Q: What does LDA give for wz-GaN with a cation-site Y concentration of 33.3% ((0001) film, +2% epitaxial strain, one Ga$_{32}$Y$_{16}$N$_{48}$ SQS supercell) (remark: not checked against measurements)?
A: The k_t² is 14.8 %.

Task: estimate the r²SCAN result for wurtzite AlN with B on 8.33% of the cation sites ((0001) film at -3% biaxial strain, one quasi-random Al44B4N48 cell) (remark: the same calculation in r2SCAN+rVV10 missed its lab check).
Answer: k_t² 1.0 %